Q: What does SOGGA11-X give for strontium hafnium platinum oxide (Sr2HfPtO6) (C2/m) ((001) biaxial strain, ε_∥ = +3%, ε_⊥ = 0)?
A: The theoretical minimum direct energy gap is 5.630 eV.

Task: estimate the r2SCAN result for Ga2AlBN4 (P-42m) ((001)-plane biaxial strain: +1.5%).
Answer: theoretical minimum direct energy gap 3.316 eV

Q: What does PBEsol give for SrZrSeO6 (P312)?
A: The theoretical minimum direct energy gap is 2.078 eV.

Q: What does PBEsol give for beryllium cadmium mercury telluride (BeCdHgTe3) (P3m1)?
A: The theoretical minimum direct energy gap is 0.456 eV.

Task: estimate the LDA result for AuRhS2 (R-3m).
Answer: theoretical minimum direct energy gap 1.078 eV

Task: estimate the HSEsol result for 27R-silicon carbide ((0001)-plane biaxial strain: +0.8%).
Answer: theoretical minimum direct energy gap 4.140 eV
As measured, unstrained SiC (3C, F-43m) has a smallest direct gap of 5.8 eV (X5v-X1c critical point transition, assigned with band calculation, reflectivity).

Task: estimate the HISS result for FrRbAg2Te2 (P-3m1) (at 3 GPa).
Answer: theoretical minimum direct energy gap 1.817 eV

Task: estimate the LDA result for B3N2P (I-4m2) (-0.8% uniaxial strain along [110]).
Answer: theoretical minimum direct energy gap 1.617 eV